Computed values

According to scalar-relativistic Hartree-Fock, a neutral N atom interacting with a neutral Au atom in vacuum (pair energy minus the sum of the isolated-atom energies, lowest state found) (remark: not checked against measurements) has an E_int at R = 0.2 Å of 8666.2 eV, an E_int at R = 0.25 Å of 5358.6 eV, an E_int at R = 0.3 Å of 3495.0 eV, an E_int at R = 0.35 Å of 2346.8 eV, an E_int at R = 0.4 Å of 1631.8 eV and an E_int at R = 0.45 Å of 1170.9 eV.
At the r2SCAN level, w-Ga0.75Sc0.25N:La with La at 12.5% of cation sites (0 GPa, Ga30Sc12La6N48 quasirandom supercell, single configuration, one polar domain) (remark: not checked against measurements) shows an elastic stiffness C11 of 223 GPa, an elastic stiffness C12 of 125 GPa, an elastic stiffness C13 of 108 GPa, an elastic stiffness C33 of 209 GPa and an elastic stiffness C44 of 63 GPa.
At the r2SCAN+rVV10 level, wurtzite AlN with 12.5% Zn and 12.5% Sn on the cation sublattice (zero pressure, one Al36Zn6Sn6N48 SQS) (remark: this method missed its lab check) shows a k_t² of 6.2 %.
According to r2SCAN+rVV10 on rescaled rev-vdW-DF2 geometries, a single Ni-for-Ti substitution 4.2 Å under the Al-terminated (110) face of γ-phase TiAl (Miller indices in the 4-atom cell setting) (remark: the same calculation in rev-vdW-DF2 missed its lab check on pure metals; the slab may have a lower magnetic state) has a substitutional defect formation energy E_f (μ_Ni from ferromagnetic bulk Ni, μ_Ti from bulk Ti) of 0.41 eV.
At the r2SCAN+rVV10 level, the etch step (*N)SiF3 + HF(g) + H2O(g) → *NH + H2O(g) + SiF4(g) (HF breaking the last Si-N back bond, with H2O as the proton's relay; once the site has reacted with 2 HF) on β-Si3N4(0001) with 6.0 OH and 6.0 NH per nm² (1.50 nm² cell) (remark: this method missed its lab check on barriers; the surface is metastable, as it has a lower form) shows an activation energy Ea with respect to the adsorbed reactant state of 1.23 eV, an ETS (relative to separated reactants) of -0.11 eV and a reverse barrier height measured from the adsorbed product state of 1.68 eV.
At the HSE06 on r2SCAN+rVV10 geometries level, wurtzite Al0.75Sc0.25N with 8.33% Zn and 8.33% Si on the cation sublattice (zero pressure, one Al28Sc12Si4Zn4N48 SQS) (remark: this method missed its lab check) shows a theoretical bandgap energy (counting any defect levels) of 3.78 eV.
According to PBEsol ΔSCF on r2SCAN+rVV10 geometries, a surface Al atom (bonded to 4 O and F, and to F of the adsorbate; 1.8 Å below the adsorbate-free surface's top heavy atom) beside intact adsorbed NF3 on amorphous Al2O3 with 7.2 F per nm² (coverage 0.90 per nm²) (remark: its lab check passed, but had no case like this; one small patch, and a learned potential made the glass; the surface is metastable, as it has a lower form; partly dissociated, with a bond stretched by over 18%; its calibration, in a metal, may not carry over; at best metastable, as a reacted form is lower) has a binding energy Eb of the aluminum 2p3/2 level with respect to the vacuum level of the surface without adsorbates (calibrated to one measured line) of 81.73 eV.
At the scalar-relativistic PBE0 level, a neutral He atom interacting with a neutral Ru atom in vacuum (b = 0 trajectory on the lowest electronic state found, as a function of relative translational energy) (remark: not checked against measurements) shows a minimum internuclear distance at a collision energy of 1 eV of 1.699 Å, a minimum internuclear distance at a collision energy of 3 eV of 1.336 Å, a minimum internuclear distance at a collision energy of 10 eV of 1.086 Å, a minimum internuclear distance at a collision energy of 30 eV of 0.863 Å, a minimum internuclear distance at a collision energy of 100 eV of 0.626 Å and a minimum internuclear distance at a collision energy of 300 eV of 0.4413 Å.
At the LDA level, Ce-substituted Pca2₁ HfO2, 6.25% of cation sites (ε_biax = -3%, (111) film, one Hf30Ce2O64 SQS, monodomain, axes: 1 long, 3 along P (P = 0 in fluorite)) (remark: not checked against measurements) shows an e33 of -2.31 C/m2, an e31 of -0.94 C/m2, an e32 of -1.60 C/m2, an e15 of 0.00 C/m2 and an e24 of 0.84 C/m2.
At the rev-vdW-DF2 level, OH on Mo(110) with 10.7 preadsorbed O atoms per nm² (in-plane cell area 1.12 nm²) (remark: the layer has a lower arrangement that the search missed) shows a minimum bond length from adsorbed-species oxygen to surface molybdenum of 2.09 Å and a d(O–H) in the adsorbate of 0.98 Å.
According to CCSD(T)//PBE0-D3(BJ), the gas-phase reaction SnMe3(OMe) → SnHMe3 + HCHO (remark: not checked against measurements) has a single-step barrier height in enthalpy at 298 K of 219.4 kJ/mol.
At the ωB97M-V//ωB97X-D3(BJ) level, the post-reaction complex for the gas-phase ligand metathesis ScBr3 + AlI3 → ScBr2I + AlBrI2 (spin multiplicity 1) (remark: not checked against measurements) shows a relative enthalpy at 298 K (vs. separated reactants) of -146.6 kJ/mol.
At the HSE06 on r2SCAN geometries level, an O atom (bonded to 1 Ga and 2 Zn; to 1 In, 1 Ga and 1 Zn without the defect; 2.91 Å from the defect) at an O vacancy holding one H (charge -1; as H on metal; the missing O was bonded to 1 Ga and 2 Zn; nearest metals Ga at 1.8 Å, Zn at 2.1 Å, In at 2.5 Å, Zn at 3.0 Å and Zn at 3.4 Å) in amorphous InGaZnO4 (remark: such values missed their lab check; a learned potential made the glass; metals trap two of the electrons, and in HSE06 such forms are almost never as stable as charge +1; includes a lasting rearrangement of the glass) shows a ¹⁷O QCC (C_Q) of 5.47 MHz.
According to ωB97X-D3(BJ), gaseous GeF2(NH2) (name: amidodifluorogermanium) has a Ge(center)–F(ligand) distance of 1.740 Å, a Ge–N separation of 1.831 Å, a fluorine–germanium–fluorine angle of 106 deg and an angle F-Ge-N of 105 deg.
At the HISS + transition-state theory with r2SCAN prefactors level, oxygen vacancy in 1:3:2 amorphous In-Ga-Zn oxide (In:Ga:Zn cation ratio) (168-atom cell, configuration 6) (remark: a learned potential made the glass; not checked against measurements) shows an Ea of defect diffusion in charge state +2, 100–400 °C of 1.90 eV and a log D0 (base 10, D0 in cm²/s) from the Arrhenius relation D = D0 exp(-Ea/kT), q = +2, 100 to 400 °C of -2.5.
At the r2SCAN+rVV10 level, one Au atom on free-standing monolayer h-BN with a divacancy (at the transition state for passing through) shows a vertical distance from the sheet midplane of 0.00 Å, a QB(Au) of -0.06 e, an Au magnetic moment (Hirshfeld) of 0.14 Bohr magnetons, a total magnetic moment of 1 Bohr magnetons, a shortest Au–B interatomic distance of 2.02 Å and a shortest Au–N interatomic distance of 2.06 Å.
At the PBE0-D3(BJ) level, the gas-phase reaction La(NMe2)3 + NH3 → La(NH2)(NMe2)2 + HNMe2 shows a magnitude of the imaginary frequency at the transition state of 1218 1/cm, a N-H distance of the breaking bond at the TS of 1.278 Å, a La-N distance of the breaking bond at the TS of 2.507 Å, a transition-state N-H bond length (bond being formed) of 1.350 Å and a transition-state La-N bond length (bond being formed) of 2.550 Å.
At the HSE06 on r2SCAN geometries level, an In atom (neighbours O at 2.04, 2.06, 2.09, 2.21 and 2.42 Å; nearest metal Zn at 3.10 Å; 2.66 Å from the defect) at interstitial H (charge 0; as H on metal; nearest metals Zn at 1.7 Å, Zn at 2.3 Å, In at 2.7 Å, Ga at 2.7 Å and Zn at 3.0 Å) in amorphous mixed oxide of indium, gallium and zinc in the atomic proportions 1:1:2 (remark: a learned potential made the glass; this method's Ga and In couplings were 30 to 70% too small in two measured radicals; the isotropic part lacks core polarization; this form is never the stable one in HSE06) shows an isotropic part of the ¹¹⁵In hyperfine tensor of -84.2 MHz, a smallest-magnitude eigenvalue of the In-115 hyperfine matrix of -82.4 MHz, a principal ¹¹⁵In hyperfine coupling constant of intermediate magnitude of -84.5 MHz and a largest-magnitude principal value of the ¹¹⁵In hyperfine tensor of -85.7 MHz.
According to B2GP-PLYP-D3(BJ)//ωB97X-D3(BJ), the gas-phase dissociative electron attachment e⁻ + InCl(NMe2)2 → InCl(NMe2) + NMe2⁻ (remark: not checked against measurements) has a thermochemical onset at 0 K of 1.74 eV.
At the r2SCAN level, interstitial lanthanum atom at a 90° Shockley partial dislocation in cubic Si (space group Fd-3m) (Burgers vector 1/6⟨112⟩, line along ⟨110⟩, glide plane (111), core structure: glide set, with the double-period reconstruction, one defect per 15.4 Å of line) (remark: this method missed its lab check) shows a defect–dislocation interaction energy, attraction counted as positive, Fermi energy 0.07 eV above the valence band edge of 2.96 eV and a defect–dislocation interaction energy, attraction counted as positive, Fermi energy 0.59 eV above the valence band edge of 2.65 eV.
At the PBEsol level, a substitutional P impurity at the B site (P_B) in cubic BAs (space group F-43m) (charge-neutral) (remark: rough, as its electronic state depends on the k-points; the force constants are rough) shows a k_stretch(P–As) for the 4 nearest As atoms of 6.7 eV/Å².
At the r2SCAN+rVV10 level, the reaction HCl(g) → Cl(surface) + 1/2 H2(g) on initially bare TiN(100), after adsorbing 5.6 Cl per nm² (0.71 nm² cell) (remark: not checked against measurements) shows a coverage-averaged reaction energy, 0 → this coverage of -1.65 eV.
According to RPBE//rev-vdW-DF2, CH3O* → CH3* + O* on Co(0001) (remark: not checked against measurements) has a reaction energy relative to isolated adsorbed species, without coadsorbate interactions of -0.25 eV.
According to r2SCAN-D4/SMD//B3LYP-D4, aqueous-phase Si–Si bond scission in the Si(OH)3-SiH3 cluster model of Si through acid hydrolysis by H3O⁺ (3 additional explicit water molecules, 1 M etchant, associative mechanism) (remark: this method missed its lab check; probably too high, as the hydronium must stay beside the bond) has a free energy of the pre-reaction complex with respect to the isolated reactants at 25 °C of 22.2 kJ/mol, an activation free energy ΔG‡ from the isolated reactants to TS1 at 25 °C (H transfer with formation of the Si-O bond) of 79.7 kJ/mol, a ΔGIM relative to the sum of the isolated reactants (adduct intermediate, T = 25 °C) of 75.0 kJ/mol, a Gibbs free energy change from the separate reactants to transition state 2 (Si–Si bond rupture with 3 H transfers) at 25 °C of 135.2 kJ/mol and a Gibbs free energy of the product complex relative to the separated reactants at 25 °C of -68.4 kJ/mol.
At the CCSD(T)//ωB97X-D3(BJ) level, the electron-induced heterolytic cleavage Si3H8 → SiH(SiH3)2⁺ + H⁻ in the gas phase (remark: not checked against measurements) shows a thermochemical onset at 0 K of 10.33 eV.
At the r2SCAN level, N on O's site in amorphous In-Ga-Zn oxide (In:Ga:Zn = 1:4:1) (at an O site originally bonded to Ga at 1.83 Å, Ga at 1.92 Å, Ga at 2.15 Å) (remark: a learned potential made the glass; not checked against measurements, and a related check on crystals missed; the RPA puts such levels lower in energy; one site in one model; includes a lasting rearrangement of the glass) shows a (+1/-1) CTL below the CBM of 0.93 eV.
According to ωB97M-V//ωB97X-D3(BJ), the gas-phase reaction MoO2Br2 + Si(NH2)(OSiH3)3 → MoO2(NH2)Br + SiBr(OSiH3)3 (second reactant: a molecular model of an amino group on oxide; surface modeled: silicon oxynitride) (remark: another of the model's groups binds in the highest saddle, which may lie too low) has an Eckart transmission coefficient for the highest-energy transition state at 100 °C of 1, an Eckart transmission coefficient for the highest-energy transition state at 200 °C of 1, an Eckart transmission coefficient for the highest-energy transition state at 300 °C of 1 and an Eckart transmission coefficient for the highest-energy transition state at 400 °C of 1.
At the r2SCAN level, an O atom (bonded to 1 In and 2 Ga; 3.36 Å from the defect) at interstitial H (charge +1; as a hydroxyl; nearest metals Zn at 2.5 Å, In at 2.6 Å, In at 2.9 Å, In at 3.1 Å and Ga at 3.2 Å) in amorphous In-Ga-Zn oxide (In:Ga:Zn = 4:2:3) (remark: not checked against measurements; a learned potential made the glass; without the cell's charged background, about 0.2 eV higher per unit of positive charge; with the core hole its sign may differ) shows an initial-state contribution to the O 1s binding energy shift from the average over O atoms in the defect-free film of 0.29 eV and a defect-induced initial-state shift in the O 1s binding energy of the same atom of -0.03 eV.
At the HSE06 on r2SCAN geometries level, an In atom (bonded to 4 O and 1 H; to 5 O without the defect; 2.31 Å from the defect) at an O vacancy holding one H (charge -1; as H on metal; the missing O was bonded to 2 In and 2 Zn; nearest metals Zn at 1.5 Å, Zn at 2.1 Å, In at 2.5 Å, In at 2.5 Å and In at 2.9 Å) in amorphous In-Ga-Zn oxide (In:Ga:Zn = 2:1:1) (remark: such values missed their lab check, which had only other elements; a learned potential made the glass; it may ionize in a larger cell; metals trap two of the electrons, and in HSE06 such forms are almost never as stable as charge +1; includes a lasting rearrangement of the glass) shows a C_Q (e²qQ/h) of ¹¹⁵In of -166 MHz.
According to r2SCAN + Landauer transport, the fcc rhodium (111) junction with a 3-atomic-plane Ta-terminated rock-salt TaN(111) liner (stacking sequence from the bottom, 4:3:4 surface-cell match, coherency strain at most 0.1%, relative azimuthal rotation of close-packed rows between neighbours 30° then 30°, twin relationship between the leads) (remark: this method missed its lab check on sharp joins of pure metals; an idealized interface; it has moments that may be an artifact) has a RA of 1.01 fΩ m², a mean reflection coefficient for electrons of 69.2 % and a G/A (Landauer) of 0.6822 ×10¹⁵ S/m².
At the transition-state theory on r2SCAN+rVV10 level, the reaction Si-F + H2O → Si-OH + HF of one molecule with one Si-F bond in F-doped silicon oxide (SiOF) with 7 at.% F (amorphous Si36F8O68 model) (one site selected for low TS energy, d(Si–F) = 1.59 Å, attacked Si with 1 F and 3 O neighbors, leaving F with 1 Si) (remark: not checked against measurements; the glass is a bond-switching model; no tunnelling or back reaction) shows a log10 of the frequency factor in s⁻¹ at 900 °C, zero-point term included of 11.5.
According to rev-vdW-DF2, SiH2I2/MoSi2(10-11) (hexagonal phase, Si termination) (remark: this method missed its lab check on binding energies) has a harmonic Gibbs free energy of adsorption at 10 Pa and 200 °C of 0.65 eV, a harmonic Gibbs free energy of adsorption at 10 Pa and 300 °C of 0.90 eV and a harmonic Gibbs free energy of adsorption at 10 Pa and 400 °C of 1.15 eV.